Computed values

When rhombohedral TlZn<sub>2</sub>NpBr<sub>8</sub> in #148 is calculated with r2SCAN+rVV10, the electron DOS effective mass is 16 m0, the conduction band effective density of states N<sub>c</sub> at 300 K is 1.7e+21 per cm³, the spacing of the two lowest conduction bands in the spin channel of the CBM is 0.10 eV, the absolute energy difference between the majority- and minority-spin conduction band edges is 0.79 eV, the effective hole mass for density of states calculations is 14 m0 and the effective density of states in the valence band at 300 K is 1.3e+21 per cm³.
We ran r2SCAN+rVV10 on monoclinic Cs<sub>2</sub>In<sub>2</sub>Bi<sub>2</sub>O in #12 and found that its electron DOS effective mass is 0.61 m0, its conduction band effective density of states N<sub>c</sub> at 300 K is 1.2e+19 per cm³, its ΔE to next CB is 0.67 eV, its m<sub>h</sub>* is 0.92 m0, its effective hole mass for density of states calculations is 1.3 m0 and its effective density of states in the valence band at 300 K is 3.7e+19 per cm³.